RbYO2 (space group R-3m), N on O's site, in the growth that favours it most by r²SCAN with HSE06 band edges => energy of defect formation with the Fermi level at the gap centre 2.19 eV